DFT results

Q: What does LDA give for galena (PbS)?
A: The theoretical largest spacing between adjacent energy levels near the Fermi level is 0.203 eV and the theoretical electronic gap between occupied and empty levels is 0.203 eV.
Experimentally, it has a band gap of 0.41 eV (bulk).

Task: estimate the PBEsol+SOC result for In<sub>3</sub>Gd<sub>2</sub>Yb (P-3m1, trigonal) (remark: 4f moments left out).
Answer: near-Fermi-level density of states (DOS, window half-width ≈ 0.4 eV) 1.370 states/eV per atom, highest spin magnetic moment among all atomic sites 6.777 μB and maximum magnitude of the site-projected orbital moment 0.111 μB

Q: What does r²SCAN give for a neutral Au antisite on the Si site (Au<sub>Si</sub>) in Au<sub>3</sub>RbSi (R3, rhombohedral) (35-atom cell)?
A: The theoretical electronic gap between occupied and empty levels is 0.000 eV.

Q: What does HSE06 give for In2AlGa5As6Sb2 (P3m1) (middle pair) (remark: doubtful: it includes the strain energy of another functional's geometry)?
A: The pair interaction energy E<sub>int</sub> (negative values indicate attraction) is -0.139 eV.

Task: estimate the WC result for the (100) surface of Au<sub>3</sub>Sc (Pmmn, orthorhombic) (7.2 Å film).
Answer: E<sub>surf</sub> 1.45 J/m²

Q: What does r²SCAN give for Cd on the In site (Cd<sub>In</sub>) (site 2 of 4) in BiSnAu<sub>3</sub>In<sub>4</sub> (P3m1, trigonal) (1 in 16)?
A: The cell parameter a is 4.657 Å, the c-axis length is 11.87 Å, the average bond length at the dopant site (4 nearest neighbors) is 2.884 Å and the volume change per atom is -0.322 %.

Task: estimate the mBEEF result for the (110) surface of Pt<sub>4</sub>Sc<sub>5</sub>Mg (P4/mmm, tetragonal) (9.4 Å film) (remark: doubtful).
Answer: near-Fermi-level density of states (DOS, window half-width ≈ 0.2 eV) 0.646 states/eV per atom

Task: estimate the LDA result for a neutral S antisite on the Ag site (S<sub>Ag</sub>) in HfTi<sub>2</sub>Ag<sub>2</sub>S<sub>6</sub> (P-31m, trigonal) (33-atom cell).
Answer: near-Fermi-level density of states (DOS, window half-width ≈ 0.4 eV) 0.496 states/eV per atom

Q: What does r²SCAN give for the (11-20) surface of Zr<sub>3</sub>C<sub>2</sub> (R-3m, rhombohedral) (9.9 Å film)?
A: The vacuum work function is 2.99 eV.

Q: What does TM give for the (111) surface of β-Co (10.0 Å film)?
A: The vacuum work function is 5.17 eV.
Measurements on Co (fcc, Fm-3m) find a work function of 5 eV.

Task: estimate the GGA-PBEsol result for AlIn<sub>2</sub>N<sub>3</sub> (I-4m2, tetragonal).
Answer: theoretical E<sub>g</sub> 0.48 eV

Q: What does r²SCAN give for TiSiC<sub>2</sub> (P3m1, trigonal)?
A: The formation energy is -0.26 eV atom⁻¹.

Q: What does rMS-RPBEl give for hexagonal Tb<sub>2</sub>O<sub>3</sub>?
A: The net spin moment is 2.40 Bohr magnetons per atom.

Q: What does r2SCAN+SOC give for the (001) surface of Au<sub>2</sub>Sr<sub>4</sub>N (I4/mmm, tetragonal) (15.7 Å film)?
A: The theoretical E<sub>g</sub> is 0.00 eV.

Q: What does r²SCAN give for a neutral Pd antisite on the Bi site (Pd<sub>Bi</sub>) (site 2 of 2) in Bi<sub>3</sub>Pd<sub>12</sub>Cr (P4/mmm, tetragonal) (32-atom cell)?
A: The near-Fermi-level density of states (DOS, window half-width ≈ 0.4 eV) is 0.757 states/eV per atom, the spin polarization near the Fermi level is 26.69 %, the net μ<sub>spin</sub> per cell is 7.108 μB and the highest spin magnetic moment among all atomic sites is 3.594 μB.

Q: What does GGA-PBEsol give for Cd on the Ag site (Cd<sub>Ag</sub>) (next to 8 Ag and 4 Ga) in SnGaAg<sub>6</sub> (P4/mmm, tetragonal) (1 in 24)?
A: The substitution energy E<sub>sub</sub> is -0.05 eV.

Task: estimate the HSE06 result for Si on the Sn site (Si<sub>Sn</sub>) in stannite SnHgCu<sub>2</sub>Se<sub>4</sub> (1 in 5) (remark: doubtful: it includes the strain energy of another functional's geometry).
Answer: substitution energy E<sub>sub</sub> -0.16 eV

Q: What does rev-vdW-DF2 give for a neutral vacant S site (Vac<sub>S</sub>) (site 2 of 2) in Mo<sub>2</sub>S<sub>2</sub>SeTe (P3m1, trigonal) (24-atom cell, from the pure elements)?
A: The ΔE<sub>f</sub> is 3.60 eV.

Q: What does GGA-PBEsol give for the (110) surface of Ga<sub>2</sub>CoIr (P4/mmm, tetragonal) (8.3 Å film)?
A: The E<sub>surf</sub> is 1.58 J/m².

Q: What does r²SCAN give for the (111) surface of Cu3Au-type Ir<sub>3</sub>Ti (4.4 Å film)?
A: The average distance from each atom to its closest neighbor is 2.565 Å, the separation of the film's two opposite outermost atomic planes is 2.084 Å and the smallest interatomic separation is 2.565 Å.

Q: What does DD-PBE0 give for In2B25P27 (R3m) (far pair)?
A: The theoretical largest spacing between adjacent energy levels near the Fermi level is 1.493 eV and the theoretical electronic gap between occupied and empty levels is 1.493 eV.

Task: estimate the MS-PBEl result for a (001) slab of InRh<sub>2</sub>Ta<sub>2</sub> (about 8 Å thick (on the ordered crystal's own axes)).
Answer: near-Fermi-level density of states (DOS, window half-width ≈ 0.2 eV) 1.076 states/eV per atom

Q: What does r2SCAN+D3(BJ) give for Cl on the S site (Cl<sub>S</sub>) (site 3 of 7) in Zr<sub>2</sub>Hf<sub>2</sub>S<sub>7</sub>Te (Pm, monoclinic) (1 in 14)?
A: The substitution energy E<sub>sub</sub> is -0.05 eV.

Q: What does r²SCAN give for the (100) surface of Sc<sub>4</sub>AsS<sub>3</sub> (I4/mmm, tetragonal) (7.8 Å film) (remark: doubtful)?
A: The near-Fermi-level density of states (DOS, window half-width ≈ 0.2 eV) is 0.484 states/eV per atom.